* film of CuAu(101) on Ta-ended TaN(10−11) (tungsten carbide structure): r2SCAN+rVV10 work of separation (WoS) 3.70 J/m^2, effective work of adhesion min(W$_{sep}$, 2γ_metal) 2.81 J/m^2, wetting angle 0 deg, interlayer distance at the interface 2.31 Å
* C2/m NbSb$_2$(001) on P4$_2$/mnm IrO$_2$(100): r2SCAN+rVV10 work of interfacial separation 3.70 J/m^2, shortest film–substrate distance 1.95 Å, interfacial contact potential -2.45 eV
* P-43m Cu$_3$TaSe$_4$(110) on F-43m AlSb(110): r2SCAN+rVV10 work of interfacial separation 0.711 J/m^2, shortest film–substrate distance 2.45 Å, interface dipole 0.154 eV
* film of TiN(001) on TaN-ended TaN(11−21) (ε-TaN structure): r2SCAN+rVV10 work of separation (WoS) 2.59 J/m^2, effective work of adhesion min(W$_{sep}$, 2γ_metal) 2.59 J/m^2, wetting angle 63.0 deg, interlayer distance at the interface 2.17 Å